Computed values

At the r²SCAN level, N on C's site with added H near the interface of nitrided SiO2 on the polar faces of 4H-SiC (Si-face 4H-SiC(0001)/nitrided SiO2 interface 1, 3.8 Å on the 4H-SiC side) (remark: one site in one model; its depth differs with its charge; the same calculation in HSE06 missed its lab check) shows a thermodynamic transition level ε(+2/0) relative to the 4H-SiC valence band maximum of 0.82 eV.